Calculated properties

At the r²SCAN+D3(BJ) level, Y_Ba in BaLiAs [P-6m2] (1 in 8) shows a computed widest band gap in the vicinity of the Fermi level of 0.597 eV and a computed HOMO-LUMO gap of 0.058 eV.
According to PBEsol, the GaAgOS (001) surface [P2₁/c] (11.6 Å film) has a mean nearest-neighbour (NN) spacing of 2.055 Å, a distance between the top and bottom atomic planes of the slab of 11.08 Å and a separation of the closest pair of atoms of 1.743 Å.
According to PBEsol, the U₃O₈ (100) surface [Cmmm] (6.9 Å film) has a magnetization M of 0.18 μB per atom.
According to r²SCAN, V_Lu× in scheelite-type LuPO₄ (24-atom cell, from the pure elements) has a ΔE_f of 15.50 eV.